Calculated properties

| Formula | Symmetry | System | Functional | Remark | Result |
|---|---|---|---|---|---|
| RhAl (rhodium aluminide) | Pm-3m | vacancy-mediated Ni diffusion, replacing aluminum, with an aluminum-site vacancy as its partner | r2SCAN meta-GGA | this method missed its lab check | Ea for diffusion at constant cv 2.75 eV |
| 4H-silicon carbide | - | Si-site Mg neighboring a F interstitial defect, ground-state configuration in each charge state | HSE06 hybrid DFT | not checked against measurements | relaxation volume in charge state 0 15.3 Å3; biaxial strain coefficient of the formation energy, (001) plane, tensile strain positive, charge state q = 0 -327 meV/%; strain derivative of the defect formation energy for uniaxial stress along [100] (tensile strain positive), charge state 0, minimum over defect orientations -150 meV/%; strain derivative of the defect formation energy for uniaxial stress along [100] (tensile strain positive), charge state 0, maximum over defect orientations -119 meV/% |
| the reaction SiF2CH3* → CH3* + SiF2* on Si-terminated HfSi(210) (axes b < c < a) | - | - | optB88-vdW//rev-vdW-DF2 | the same calculation in rev-vdW-DF2 missed its lab check | ETS − EIS, with the adsorbed reactant as initial state 1.00 eV |
| gas-phase reaction ZnCpMe → ZnMe + Cp | - | - | a collision-limit estimate on PBE0-D3(BJ) | not checked against measurements | upper-bound log10 k(p→∞) at 200 °C, with k in s⁻¹ -13.0; upper-bound log10 k(p→∞) at 300 °C, with k in s⁻¹ -7.3; upper-bound log10 k(p→∞) at 400 °C, with k in s⁻¹ -3.4 |
| one P atom on free-standing pristine monolayer 1H-WS2 | - | - | transition-state theory on rev-vdW-DF2 on r2SCAN+rVV10 geometries | not checked against measurements; the atom probably desorbs more easily than it passes; rough, by a factor of ten or more; no tunnelling | base-10 logarithm of the through-sheet barrier-crossing rate in s⁻¹ (from the landing position, 25 °C) -53.3; base-10 logarithm of the through-sheet barrier-crossing rate in s⁻¹ (from the landing position, 400 °C) -17.2 |
| hydroxylated α-Al2O3(0001), with 15.3 bridging OH per nm² | - | C atom (in a molecule with no bond to the surface; bonded to 3 H and C) of intact adsorbed BuOH, coverage 0.73 per nm² | r2SCAN ΔSCF on r2SCAN+rVV10 geometries | - | C 1s binding energy (referenced to the vacuum level of the adsorbate-free surface, calibrated to one measured line) 289.69 eV |
| Si(100)-(2×1), with one Br on each dimer atom | - | recoil ejection of Si from the surface, kick along the outward normal to the Si atom, which has 4 Si-Si bonds to the surface and lies 3.31 Å below the highest atom, 1.18 nm² cell at 0 K | r2SCAN molecular dynamics | not checked against measurements | estimated asymptotic outward kinetic energy of Si for an initial recoil energy of 17.93 eV 1.45 eV; estimated asymptotic outward kinetic energy of Si for an initial recoil energy of 19.77 eV 3.70 eV |
| ZrSiO4 | I41/amd | La on Zr's site next to interstitial H, charge 0, C1 symmetry, local vibrational mode: the highest of 4, mainly a stretch of O-H | PBEsol at r2SCAN's lattice | rough, as the stretch pulls hard on its neighbours | harmonic vibrational frequency (96-site supercell, single k-point) 2774 cm-1 |
| gaseous GaHCl2 | - | name: dichlorohydridogallium | G0W0@ωB97X-D3(BJ)//ωB97X-D3(BJ) | not checked against measurements | IE of occupied level 8, numbered from the top with degenerate levels merged 25.3 eV; IE of occupied level 9, numbered from the top with degenerate levels merged 28.0 eV; IE of occupied level 10, numbered from the top with degenerate levels merged 28.0 eV |
| amorphous HfOF₂ (a-HfOF₂) | - | reaction Hf* + 4 F* + 4 Hacac(g) → Hf vacancy + Hf(acac)4(g) + 4 HF(g) at a top Hf atom (originally bonded to 6 F), 1.39 nm² supercell | RPBE//r2SCAN+rVV10 | r2SCAN+rVV10 missed its lab check on which materials etch; one site of one small amorphous model | ΔE_overall per atom removed 2.65 eV |
| Al₈As₇Sb | F-43m | Al-site Pb, ordered alloy, 16e site, 4 As neighbours at a mean 2.48 Å | r2SCAN with HSE06 band edges | such peaks were too low in GaN; this method missed its lab check on levels | luminescence band maximum for radiative capture of a hole by the defect with charge 0 0.98 eV |
| rock-salt magnesium oxide | - | Mg-site Ag, charge +2, spin 1/2, about D4h symmetry, nucleus: Mg with 6 O at 2.05 to 2.17 Å, 3.03 Å from the atom with the most spin, mean of 8 alike | r2SCAN on HSE06 geometries | the sign means little, as η is near 1 | ²⁵Mg quadrupolar coupling constant CQ -2.06 MHz |
| amorphous Ga-Zn oxide (Ga:Zn = 1:5) | - | Zn atom (bonded to 4 O; 2.54 Å from the defect) at interstitial H (charge +1; as a hydroxyl; nearest metals Zn at 2.4 Å, Zn at 2.5 Å, Zn at 2.5 Å, Zn at 2.6 Å and Zn at 2.6 Å) | r2SCAN meta-GGA | such values missed their lab check; a learned potential made the glass | ⁶⁷Zn quadrupolar coupling constant C_Q 22.4 MHz; EFG asymmetry parameter η 0.54 |
| third transition state in the aqueous cleavage of the Si-Sb bond of Si(OH)3-SbH2 (a cluster model of antimony-doped silicon) by water | - | 3 further explicit waters, in pure water, associative path; at this point: H transfer | ωB97M-V/SMD//B3LYP-D4 | - | charge of the central Si in Knizia's intrinsic atomic orbital scheme 1.97 e; q_IAO(leaving Sb) -0.19 e |
| wurtzite-structure AlN containing 8.33 at.% zinc and 8.33 at.% hafnium relative to total cations | - | uniform switching path through layered-hexagonal, (0001) film, ε_biax = 0%, one quasirandom Al₄₀Zn₄Hf₄N₄₈ cell | HSE06 on r2SCAN+rVV10 geometries | - | calculated E_gap (at the transition state) 3.26 eV |
| amorphous Ga-Zn-O with Ga:Zn = 1:2 | - | O atom (bonded to 1 Ga and 2 Zn; 3.65 Å from the defect) at interstitial H (charge -1; as H on metal; nearest metals Zn at 1.7 Å, Ga at 1.8 Å, Ga at 2.7 Å, Zn at 2.8 Å and Zn at 3.0 Å) | HSE06 on r2SCAN geometries | such values missed their lab check; a learned potential made the glass; usually not the lowest form at this charge; includes a lasting rearrangement of the glass | C_Q (e²qQ/h) of ¹⁷O 5.25 MHz |